| Formula | Space group | System | Functional | Remark | Result |
|---|---|---|---|---|---|
| beta-Ga$_2$O$_3$ | - | complex of beryllium on the gallium site and a lithium interstitial, charge 0, at a 4-fold site of Ga, Cs symmetry, atom: the defect's Be, with 3 O and 1 Li as neighbours | r2SCAN | - | on-site force constant along the stiffest axis (all other atoms fixed) 24.6 eV/Å²; on-site IFC (intermediate axis, other atoms fixed) 19.8 eV/Å²; on-site IFC (softest axis, other atoms fixed) 5.86 eV/Å² |
| C diffusion along the Σ7 (321)[-111] symmetric tilt grain boundary in bcc Mo | - | - | PBEsol | the same calculation in r2SCAN missed its lab check | activation enthalpy of diffusion in the [$\bar{1}$11] direction, including any defect formation enthalpy 0.59 eV; activation enthalpy of diffusion in the [1$\bar{4}$5] direction, including any defect formation enthalpy 2.86 eV; change in diffusion activation energy from bulk to boundary (direction of lowest activation energy) -0.74 eV; segregation-corrected activation energy difference, Q$_{gb}$ + E$_{seg}$ − Q$_{bulk}$ (easiest direction) -2.58 eV |
| amorphous indium gallium oxide (In:Ga = 3:1 in atomic ratio) with interstitial oxygen | - | site where the 0 charge state forms a peroxide anion, each O coordinated to two In, at 2.09 and 2.23 Å for one O and 2.20 and 2.22 Å for the other | r2SCAN | a learned potential made the glass; not checked against measurements, and a related check on crystals missed; a single hole may be bound too weakly; one site in one model | charge-state transition level (−1/−2) under the CBM 0.78 eV; charge-state transition level (−1/−2) referenced to the VBM 0.47 eV |
| H$_3$PO$_4$-mediated Si–N bond cleavage in the SiF$_3$-NH$_2$ cluster model of SiN_x in water | - | associative pathway, 3 additional explicit waters, etchant concentration 1 mol/L | ωB97M-V/C-PCM//B3LYP-D4 | this method missed its lab check | G$_{rel}$ of the 1st intermediate (adduct, T = 25 °C, referenced to separated reactants) 11.9 kJ/mol |
| rock-salt MgO | - | complex of fluorine on the oxygen site and a magnesium vacancy defect, charge +1, spin 1, about Cs symmetry, nucleus: O with 6 Mg at 2.06 to 2.14 Å, 2.94 Å from the atom with the most spin, mean of 3 alike | HSE06 | HSE06, which gave the structure, may spread the hole too far | ¹⁷O principal hyperfine coupling constant (smallest in magnitude) 1.57 MHz; intermediate-magnitude principal value of the ¹⁷O hyperfine tensor 1.62 MHz; largest-magnitude principal value of the ¹⁷O hyperfine tensor -6.24 MHz; core-polarization contribution to the ¹⁷O isotropic hyperfine coupling constant 2.09 MHz |
| alpha-Al$_2$O$_3$ | - | complex of magnesium on the aluminum site and nitrogen on the oxygen site, lowest-energy configuration for each charge state | HSE06 | the supercell may bias an open shell's anisotropy; not checked against measurements | lowest principal value of the force dipole tensor at defect charge q = 0 (positive when it dilates the crystal) 8.5 eV; middle principal value of the elastic dipole tensor P$_{ij}$ at q = 0 (positive = expands the crystal) 10.0 eV; elastic dipole tensor, max. principal value (q = 0, > 0 for expansion) 16.7 eV |
| SiH4 adsorbed on Si-terminated tetragonal MoSi2(112) precovered with 9.7 F per nm² | - | 1.24 nm² cell | r²SCAN+rVV10//rev-vdW-DF2 | the same calculation in rev-vdW-DF2 missed its lab check on clean surfaces; the surface itself rearranges; may include a further rebuilding of the surface | chemisorption or physisorption energy (negative if bound) -0.32 eV; coverage-induced change in adsorption energy from the clean surface (positive if weaker) -0.09 eV |
| the reaction CH3CH2I* → CH3CHI* + H* on Rh(111) precovered with 9.9 CO per nm² | - | 1.01 nm² cell | RPBE//rev-vdW-DF2 | the reactant is unbound in this method, so this means little | reaction barrier measured from the adsorbed reactant 1.79 eV |
| bixbyite In$_2$O$_3$ | - | complex of carbon on the oxygen site and titanium on the indium site, In site (6 × O, 2.13–2.23 Å), q = +1 | r2SCAN | - | Bader partial charge q on one oxygen atom lying 4.0 Å from the defect center -1.28 e; Bader partial charge q on one indium atom lying 4.1 Å from the defect center 1.93 e; Bader partial charge q on one oxygen atom lying 4.4 Å from the defect center -1.27 e; Bader partial charge q on one oxygen atom lying 4.6 Å from the defect center -1.27 e |
| SnF$_4$ (001) | - | reaction Sn(acnac)2* + F* + Hacnac(g) → Sn(acnac)3* + HF(g) (acnac = 4-iminopent-2-en-2-olate) at a top Sn atom (originally bonded to 6 F), 1.65 nm² slab cell | HSE06-D3(BJ)//r²SCAN+rVV10 | not checked against measurements; a state may be metastable | reaction energy of ligand uptake 0.17 eV |
| Si | Fd$\bar{3}$m | Al_i at the core of the undissociated 60° dislocation, Burgers vector 1/2⟨110⟩, line along ⟨110⟩, glide plane (111), core structure: glide set, with a 5/7 ring and its core atoms paired along the line, one defect per 15.4 Å of line | r2SCAN | - | nearest-neighbor distance of Al in bulk, q = +1 2.48 Å; Lowdin charge of Al, bulk defect in charge state +1 0.24 e |
| fluorinated wurtzite-phase ZnO(10$\bar{1}$0) carrying 11.9 F/nm² | - | F atom (in F6W; bonded to W, and to Zn of the surface; one of 3 alike) of reacted WF6 (split into F5W (on O and Zn) and F (on Zn)), adsorbed at an areal density of 0.75/nm² | r²SCAN+rVV10 | the surface is metastable, as it has a lower form; other products may be lower | d(F–W) 1.98 Å; fluorine–zinc bond distance to the surface 2.11 Å; height z (z = 0 at the top heavy atom of the adsorbate-free surface) -0.6 Å |